Computed values

r2SCAN meta-GGA predicts that zircon-type yttrium orthovanadate has a lattice constant a of 7.131 Å, a lattice constant c of 6.296 Å, a crystallographic density D_x of 4.229 g/cm³, a mean nearest-neighbour (NN) spacing of 1.810 Å and a shortest interatomic distance involving V of 1.711 Å. When it is measured, a = 7.123, c = 6.291 Å (zircon) and the density is 4.22 g/cm³ (298 K). r2SCAN meta-GGA predicts that PtRbO6Cl (P312) (uniaxially strained by -1% along [0001]) has a lattice constant a of 4.899 Å, a lattice constant c of 6.284 Å, a crystallographic density D_x of 5.237 g/cm³, a mean nearest-neighbour (NN) spacing of 1.864 Å, a shortest Pt nearest-neighbour distance of 1.986 Å and a maximum first-shell bond length around platinum of 1.986 Å. r2SCAN+D3(BJ) predicts that ordered Sn0.75Ge0.25S0.5Se1.5 (P3m1) (+0.8% biaxial strain parallel to (0001)) has a lattice constant a of 3.758 Å, a lattice constant c of 24.37 Å, a crystallographic density D_x of 5.386 g/cm³, a mean nearest-neighbour (NN) spacing of 2.641 Å, a shortest Ge nearest-neighbour distance of 2.608 Å and a maximum first-shell bond length around germanium of 2.610 Å. r2SCAN meta-GGA predicts that ordered Zr0.25Ti0.75S2 (R-3m) (at a pressure of 6 GPa) has a lattice constant a of 6.754 Å, a lattice constant c of 17.18 Å, a crystallographic density D_x of 3.605 g/cm³, a mean nearest-neighbour (NN) spacing of 2.412 Å, a shortest Zr nearest-neighbour distance of 2.510 Å and a maximum first-shell bond length around zirconium of 2.510 Å.